Computed values

Task: estimate the LAK on r²SCAN geometries result for an O atom (bonded to 4 In; 3.48 Å from the defect) at interstitial H (charge +1; as a hydroxyl; nearest metals Zn at 2.4 Å, Zn at 2.6 Å, In at 2.7 Å, In at 2.9 Å and In at 2.9 Å) in amorphous In-Zn oxide (In:Zn = 2:1) (remark: such values missed their lab check; a learned potential made the glass).
Answer: ¹⁷O quadrupole coupling constant (C_Q) 1.98 MHz

Q: What does DFT (r2SCAN) give for an O atom (of a hydroxyl; neighbours Zn at 2.01 Å (which has 4 O), Zn at 2.06 Å (3 O), Zn at 2.08 Å (5 O); H at 1.025 Å; 1.03 Å from the defect) at interstitial H (charge -1; as a hydroxyl; nearest metals Zn at 2.3 Å, Zn at 2.5 Å, Zn at 2.5 Å, Zn at 2.6 Å and Zn at 2.9 Å) in amorphous mixed oxide of indium, gallium and zinc in the atomic proportions 1:1:4 (remark: such values missed their lab check; a learned potential made the glass; metals trap two of the electrons, and in HSE06 such forms are almost never as stable as charge +1; includes a lasting rearrangement of the glass)?
A: The ¹⁷O quadrupole coupling constant (C_Q) is -2.62 MHz and the asymmetry ηQ of the quadrupole coupling tensor is 0.45.

Q: What does LAK on r²SCAN geometries give for an O atom (bonded to 1 In and 3 Zn; 3.87 Å from the defect) at two interstitial H from a split H2 (charge 0; as one H on metal and a hydroxyl; the metals nearest to either H are Zn at 1.6 Å, Zn at 1.7 Å, Zn at 2.5 Å, Zn at 2.5 Å and In at 2.7 Å) in amorphous oxide of In and Zn in the atomic ratio 1:3 (remark: such values missed their lab check; a learned potential made the glass; includes a lasting rearrangement of the glass)?
A: The ¹⁷O quadrupole coupling constant (C_Q) is -1.22 MHz.

Q: What does LAK on r²SCAN geometries give for an O atom (bonded to 2 In and 3 Zn at 1.96 to 2.46 Å) in amorphous oxide of In and Zn in the atomic ratio 1:2 (pristine, quenched model 7) (remark: such values missed their lab check; a learned potential made the glass)?
A: The ¹⁷O quadrupole coupling constant (C_Q) is -2.06 MHz.

Task: estimate the LAK on r²SCAN geometries result for an O atom (bonded to 2 Ga and 1 Zn; 3.98 Å from the defect) at an O vacancy holding two H (charge +2; as one H on metal and a hydroxyl; the missing O was bonded to 1 Ga and 3 Zn; nearest metals Zn at 1.8 Å, Zn at 1.9 Å, Ga at 2.2 Å, Zn at 2.9 Å and Ga at 3.3 Å) in amorphous In-Ga-Zn oxide (In:Ga:Zn = 1:3:2) (remark: such values missed their lab check; a learned potential made the glass).
Answer: ¹⁷O quadrupole coupling constant (C_Q) 5.07 MHz

Q: What does LAK on r²SCAN geometries give for an O atom (neighbours Zn at 1.93 Å (which has 4 O), Zn at 1.94 Å (4 O), Zn at 1.96 Å (4 O), Zn at 2.05 Å (5 O); 2.56 Å from the defect) at an O vacancy (charge 0; the missing O was bonded to 1 Ga and 3 Zn; nearest metals Ga at 1.4 Å, Zn at 1.6 Å, Zn at 2.2 Å, Zn at 2.3 Å and Zn at 3.2 Å) in amorphous oxide of Ga and Zn in the atomic ratio 1:2 (remark: such values missed their lab check; a learned potential made the glass)?
A: The ¹⁷O quadrupole coupling constant (C_Q) is -1.43 MHz and the asymmetry ηQ of the quadrupole coupling tensor is 0.61.

Q: What does LAK on r²SCAN geometries give for an O atom (neighbours Zn at 1.86 Å (which has 4 O), In at 2.08 Å (6 O), In at 2.14 Å (4 O); 2.7 Å from the defect) at an O vacancy (charge 0; the missing O was bonded to 2 In, 1 Ga and 1 Zn; nearest metals In at 1.4 Å, Ga at 1.7 Å, In at 2.5 Å, Zn at 2.6 Å and In at 3.5 Å) in amorphous mixed oxide of indium, gallium and zinc in the atomic proportions 10:1:1 (remark: such values missed their lab check; a learned potential made the glass)?
A: The ¹⁷O quadrupole coupling constant (C_Q) is 3.35 MHz and the asymmetry ηQ of the quadrupole coupling tensor is 0.73.

Q: What does HSE06 on r²SCAN geometries give for an O atom (bonded to 3 In; to 4 In without the defect; 3.05 Å from the defect) at an O vacancy (charge +2; the missing O was bonded to 1 In and 2 Zn; nearest metals In at 2.2 Å, Zn at 2.3 Å, Zn at 2.5 Å, In at 3.2 Å and In at 3.7 Å) in amorphous oxide of In and Zn in the atomic ratio 5:1 (remark: such values missed their lab check; a learned potential made the glass)?
A: The ¹⁷O quadrupole coupling constant (C_Q) is -4.16 MHz.

Q: What does r²SCAN with semicore states give for an O atom (bonded to 4 Zn at 2.02 to 2.06 Å) in amorphous mixed oxide of indium, gallium and zinc in the atomic proportions 1:3:6 (pristine, quenched model 8) (remark: such values missed their lab check; a learned potential made the glass)?
A: The ¹⁷O quadrupole coupling constant (C_Q) is -1.47 MHz.

Q: What does DFT (r2SCAN) give for an O atom (bonded to 4 In; 3.34 Å from the defect) at an O vacancy (charge +2; the missing O was bonded to 3 In and 1 Ga; nearest metals In at 2.1 Å, Ga at 2.4 Å, In at 2.5 Å, In at 2.7 Å and Ga at 3.3 Å) in amorphous oxide of In and Ga in the atomic ratio 3:1 (remark: such values missed their lab check; a learned potential made the glass)?
A: The ¹⁷O quadrupole coupling constant (C_Q) is -2.34 MHz and the asymmetry ηQ of the quadrupole coupling tensor is 0.27.

Q: What does LAK on r²SCAN geometries give for an O atom (bonded to 3 In and 1 Ga; 3.49 Å from the defect) at an O vacancy holding two H (charge +2; as one H on metal and a hydroxyl; the missing O was bonded to 1 In and 2 Ga; nearest metals Ga at 2.0 Å, Ga at 2.1 Å, In at 2.4 Å, In at 3.0 Å and Ga at 3.7 Å) in amorphous oxide of In and Ga in the atomic ratio 2:1 (remark: such values missed their lab check; a learned potential made the glass)?
A: The ¹⁷O quadrupole coupling constant (C_Q) is 2.12 MHz.

Task: estimate the DFT (r2SCAN) result for an O atom (bonded to 1 In, 1 Ga and 1 Zn; 3.49 Å from the defect) at an O vacancy holding one H (charge -1; as H on metal; the missing O was bonded to 1 In, 2 Ga and 1 Zn; nearest metals Ga at 1.5 Å, Zn at 1.7 Å, In at 2.4 Å, Ga at 2.5 Å and Ga at 2.9 Å) in amorphous InGaZnO4 (a-InGaZnO4) (remark: such values missed their lab check; a learned potential made the glass; it may ionize in a larger cell; metals trap two of the electrons, and in HSE06 such forms are almost never as stable as charge +1).
Answer: ¹⁷O quadrupole coupling constant (C_Q) 5.42 MHz and asymmetry ηQ of the quadrupole coupling tensor 0.45

Q: What does LAK on r²SCAN geometries give for an O atom (bonded to 3 Ga at 1.85 to 1.88 Å) in amorphous In-Ga-Zn oxide (In:Ga:Zn = 1:4:1) (defect-free, quenched sample 4) (remark: such values missed their lab check; a learned potential made the glass)?
A: The ¹⁷O quadrupole coupling constant (C_Q) is 5.49 MHz.

Task: estimate the LAK on r²SCAN geometries result for an O atom (bonded to 3 In and 1 Ga; 3.95 Å from the defect) at an O vacancy holding one H (charge +1; as H on metal; the missing O was bonded to 2 In and 2 Ga; nearest metals Ga at 2.1 Å, In at 2.2 Å, Ga at 2.4 Å, In at 2.9 Å and In at 3.4 Å) in amorphous oxide of In and Ga in the atomic ratio 1:1 (remark: such values missed their lab check; a learned potential made the glass; the structure isn't a minimum in HSE06).
Answer: ¹⁷O quadrupole coupling constant (C_Q) -2.18 MHz

Q: What does DFT (r2SCAN) give for an O atom (bonded to 1 In, 1 Ga and 1 Zn; 2.88 Å from the defect) at interstitial H (charge -1; as a hydroxyl; nearest metals In at 2.4 Å, Ga at 2.5 Å, In at 2.5 Å, In at 2.6 Å and Zn at 2.7 Å) in amorphous In-Ga-Zn oxide (In:Ga:Zn = 4:1:1) (remark: such values missed their lab check; a learned potential made the glass; it may ionize in a larger cell; metals trap two of the electrons, and in HSE06 such forms are almost never as stable as charge +1; includes a lasting rearrangement of the glass)?
A: The ¹⁷O quadrupole coupling constant (C_Q) is 5.32 MHz and the asymmetry ηQ of the quadrupole coupling tensor is 0.47.

Q: What does DFT (r2SCAN) give for an O atom (bonded to 4 Zn; 3.26 Å from the defect) at an O vacancy holding two H (charge +2; as one H on metal and a hydroxyl; the missing O was bonded to 4 Zn; nearest metals Zn at 1.9 Å, Zn at 2.0 Å, Zn at 2.4 Å, Zn at 2.7 Å and Zn at 3.5 Å) in amorphous oxide of Ga and Zn in the atomic ratio 1:5 (remark: such values missed their lab check; a learned potential made the glass)?
A: The ¹⁷O quadrupole coupling constant (C_Q) is -2.02 MHz and the asymmetry ηQ of the quadrupole coupling tensor is 0.72.